Computed values

yttrium molybdenum silicide Y2Mo3Si4 (space group No. 14), after r2SCAN structural relaxation, unit cell with c < a < b by PBEsol + Boltzmann transport with a constant mean free path (remark: not checked against measurements) -> transverse Lorentz-force magnetoresistance Δρ/ρ (mean over three axes, B × MFP = 100 T nm) 4.3 %, transverse Lorentz-force magnetoresistance Δρ/ρ (mean over three axes, B × MFP = 1000 T nm) 100 %, orbital Δρ/ρ (B ∥ I, three-axis average, Bℓ = 100 T nm) 2.0 %, orbital Δρ/ρ (B ∥ I, three-axis average, Bℓ = 1000 T nm) 31 %
ZrHg3 (space group Pm-3m), r2SCAN structure by LAK + Boltzmann transport with a constant mean free path (remark: not checked against measurements; the lattice has imaginary phonons at 295 K in one or more functionals) -> transverse Lorentz-force magnetoresistance Δρ/ρ (mean over three axes, B × MFP = 100 T nm) 2.2 %, transverse Lorentz-force magnetoresistance Δρ/ρ (mean over three axes, B × MFP = 1000 T nm) 41 %, orbital Δρ/ρ (B ∥ I, three-axis average, Bℓ = 100 T nm) 0.53 %, orbital Δρ/ρ (B ∥ I, three-axis average, Bℓ = 1000 T nm) 9.8 %
tantalum ruthenium silicide TaRuSi (space group No. 46), after r2SCAN structural relaxation, unit cell with c < a < b by r2SCAN + SOC + Boltzmann transport with a constant mean free path (remark: not checked against measurements) -> transverse Lorentz-force magnetoresistance Δρ/ρ (mean over three axes, B × MFP = 100 T nm) 3.0 %, transverse Lorentz-force magnetoresistance Δρ/ρ (mean over three axes, B × MFP = 1000 T nm) 98 %, orbital Δρ/ρ (B ∥ I, three-axis average, Bℓ = 100 T nm) 1.0 %, orbital Δρ/ρ (B ∥ I, three-axis average, Bℓ = 1000 T nm) 22 %
yttrium rhodium silicide Y4Rh9Si5 (space group No. 166), crystal structure from r2SCAN by r2SCAN + SOC + Boltzmann transport with a constant mean free path (remark: not checked against measurements) -> transverse Lorentz-force magnetoresistance Δρ/ρ (mean over three axes, B × MFP = 100 T nm) 3.8 %, transverse Lorentz-force magnetoresistance Δρ/ρ (mean over three axes, B × MFP = 1000 T nm) 77 %, orbital Δρ/ρ (B ∥ I, three-axis average, Bℓ = 100 T nm) 1.6 %, orbital Δρ/ρ (B ∥ I, three-axis average, Bℓ = 1000 T nm) 32 %